At the r²SCAN+rVV10 level, a neutral P vacancy (next to 2 B) in GaB3N2P2 [Cm] (32-atom cell) shows a DOS within ~0.4 eV of E_F of 0.142 states/eV per atom.
At the PBEsol level, the Heusler ZrNi2Ga(110) surface [Fm-3m] (thickness t = 4.3 Å) shows a γ_surf of 1.75 J m-2.
At the HISS level, Nb2CN [P3m1] shows a DOS within ~0.4 eV of E_F of 0.315 states/eV per atom.
According to HSE06, the Ga2Al2NP3(010) surface [Cm] (thickness t = 7.3 Å) has a calculated VBM–CBM gap of 2.34 eV.
According to TASK, SrCuGe [P63/mmc] has a DOS within ~0.4 eV of E_F of 0.595 states/eV per atom.
At the HSEsol level, the BaScCuSe3(010) surface [P21/m] (thickness t = 6.0 Å) shows a calculated lowest direct bandgap of 1.810 eV.
At the r2SCAN level, an iron-on-zirconium substitution (Fe(Zr)) in ZrSe3 (zirconium triselenide) [P21/m] (site fraction 1/8) (remark: doubtful: it includes the strain energy of another functional's geometry) shows a substitution energy E_sub of 4.92 eV.
At the HSE06 level, ordered In0.25Al0.75P0.5As0.5 [R3m] shows a calculated max. energy gap near E_F of 2.077 eV and a calculated energy separation between the highest filled and lowest empty states of 2.077 eV.
According to LDA, a sulfur-on-bromine substitution (S(Br)) in PtBr2I2 [C2/m] (site fraction 1/10) (remark: doubtful: it includes the strain energy of another functional's geometry) has a substitution energy E_sub of 1.89 eV.
According to r2SCAN, a neutral In vacancy (site 3 of 3) in Ba2In4GeSn3 [P-4m2] (30-atom cell) has a mean outward relaxation of the nearest neighbours around the defect of -0.338 Å and a largest displacement of a host atom of 0.598 Å.
At the HSE06 level, a neutral missing selenium atom (v(Se)) (site 1 of 5) in NbW3Se5Te3 [P3m1] (pure-element reservoirs, 36-atom supercell) (remark: doubtful: it includes the strain energy of another functional's geometry) shows an E_form of 3.46 eV.
According to HSE06, the (110) surface of IrIn3 [Pnma] (13.9 Å film) has a workfunction of 4.19 eV.
According to PBEsol, the (010) surface of SrZrPdTe3 [P21/m] (8.2 Å film) has a conduction band minimum below the vacuum level of 3.94 eV.
At the EAM (force field) level, Pd3Cu5 [Cmmm] shows a volume of 13.1 A^3/atom.
At the PBEsol level, a molybdenum-on-bismuth substitution (Mo(Bi)) in Ca2BiO4 [I41/amd] (site fraction 1/4) shows a substitution energy E_sub of -4.97 eV.
According to HSE06, a bismuth-on-tin substitution (Bi(Sn)) in CdSnPSb [P1] (site fraction 1/10) (remark: doubtful: the cell isn't fully relaxed) has a calculated max. energy gap near E_F of 0.374 eV and a calculated energy separation between the highest filled and lowest empty states of 0.000 eV.
At the PBEsol level, Pt5Pd3 [P4/mmm] shows a DOS within ~0.4 eV of E_F of 1.542 states/eV per atom.
According to r2SCAN, the (001) surface of Sr3SiO [Pnma] (14.1 Å film) has a conduction band minimum below the vacuum level of 1.54 eV.
At the PBEsol level, ordered Hf0.25Ti0.5Zr0.25O2 [I-4] shows a volume of 10.5 A^3/atom.
According to PBEsol, Au substituting for Ir (site 2 of 3) in WIr2Rh [Amm2] (1 in 16) has a DOS within ~0.4 eV of E_F of 0.626 states/eV per atom.
At the r²SCAN+SOC level, a neutral Ir vacancy in Sc2IrAl [Fm-3m] (32-atom cell, from the pure elements) shows an E_form of 3.08 eV.
At the PBEsol level, the (010) surface of TaRh6Pt5 [Cmmm] (5.8 Å film) shows a workfunction of 5.24 eV.
According to r2SCAN, the ZnVO3(100) surface [Pnma] (thickness t = 10.2 Å) has a VBM depth below vacuum of 4.73 eV.
According to HISS, the (001) surface of Mg5Rh4Ga2 [P-1] (14.9 Å film) has a calculated VBM–CBM gap of 0.00 eV.